Simulation summary

Calculations on the reaction [C6H6N]* + HfCl4 → Cl* + [C6H6N]HfCl3 at a full inhibitor layer of aniline (bound by aniline + OH* → C6H6N* + H2O; 4.6 per nm²) on monoclinic HfO2(-111) hydroxylated to 2.3 OH/nm² at terminal sites and 2.3 OH/nm² at bridging sites (1.31 nm² cell) with r2SCAN+rVV10 (remark: an unconfirmed saddle) yield a shorter reacting Hf–N bond distance at the saddle point of 2.23 Å, a longer of the two reacting Hf-N distances at the TS of 3.46 Å, a shorter reacting Cl–Hf bond distance at the saddle point of 2.93 Å and a longer of the two reacting Cl-Hf distances at the TS of 3.57 Å.